r²SCAN+rVV10 run on hydroxylated (101) surface of α-cristobalite SiO2, 4.9 OH nm⁻², all single silanols, reaction O-H* + Si(nPr)(OMe)3 → O-Si(OMe)3* + C3H8 (first ligand exchange), periodic surface cell, 1.63 nm² (remark: this method missed its lab check on barriers; a higher saddle may lie on the way) finished: E_a from the adsorbed state = 2.04 eV, ΔE_TS with reactants at infinite separation as reference = 0.89 eV, backward barrier from the adsorbed products = 2.99 eV
r²SCAN+rVV10 run on Si(100)-(2×1), with one Cl on each dimer atom, etch step (*Si)2(*SiCl)Si• + IF5(g) → (*Si)2(*SiCl)SiF + IF4(g) (the dangling bond taking F from IF5), 1.18 nm² cell (remark: this method missed its lab check on barriers; semilocal DFT tends to lower or remove radicals' barriers) finished: E_a from the adsorbed state = 0.09 eV, saddle-point energy relative to the separated reactants = -0.18 eV
optB88-vdW//r²SCAN+rVV10 run on hydroxylated m-ZrO2(-111) surface (4.5 bridging OH/nm²), reaction O-H* + HfCp2Me2 → O-Hf(C5H5)2Me* + CH4 (HfCp2Me2 = bis(cyclopentadienyl)dimethylhafnium), simulation cell cross-section 1.33 nm² (remark: r2SCAN+rVV10 missed its lab check on barriers; includes a rearrangement of the surface) finished: activation barrier relative to the adsorbed state = 0.45 eV
r²SCAN+rVV10 run on amorphous Si3N4 with 4.3 NH2 and 4.3 NH per nm², reaction Ru(chd)(CO)3 → Ru(chd)(CO)2* + CO (Ru(chd)(CO)3 = tricarbonyl(1,3-cyclohexadiene)ruthenium), 1.16 nm² cell (remark: this method missed its lab check on barriers; its edge-sharing tetrahedra may be unusually reactive; one patch of a glass that a learned potential made; the slab has a lower form) finished: activation barrier relative to the adsorbed state = 1.63 eV, ΔE‡ relative to the separated reactants = 0.83 eV
HSE06-D3(BJ)//r²SCAN+rVV10 run on Si0.5Ge0.5(100)-2×1 capped with one H per dimer atom, etch step (*Si)2GeF2 + HF(g) → (*Si)GeF3 + *SiH (HF breaking the Ge-Si back bond; once the site has reacted with 1 HF), initial Ge site coordination: 2 F at 1.74/1.76 Å + 2 Si at 2.39/2.39 Å, A_cell = 1.22 nm² (remark: r2SCAN+rVV10 missed its lab check on barriers; one random arrangement of the alloy) finished: E_a from the adsorbed state = 2.09 eV, saddle-point energy relative to the separated reactants = 1.70 eV, E_a,rev = 1.82 eV